First-principles data

Calculations on the point defect Lu_{Hf} in orthorhombic-II HfO₂ (1 out of 8) with DD-RSH-CAM yield a net spin moment of the cell of 1 μB.
With rVV10, we obtain for the point defect V_{Mo} (q = 0) (site 2 of 3) in TiMo₃Se₄Te₄ (space group P3m1) (36-atom supercell) (remark: doubtful) a net spin moment of the cell of 0.367 μB and a largest spin moment on one atom of 0.082 μB.
Calculations on S substituting for F (site 2 of 3) in K2CrOF5 (space group Cmcm) (10% S) with DFT-PBEsol yield a net spin moment of the cell of 3 μB and a largest spin moment on one atom of 0.919 μB.
Calculations on the point defect V_{Cl} (q = 0) in ordered AlTeCl₀.₅I₀.₅ (space group Cm) (36-atom supercell) with PBEsol+SOC yield a net spin moment of the cell of 0.998 μB, a largest spin moment on one atom of 0.174 μB and a largest orbital moment on one atom, in size of 0.008 μB.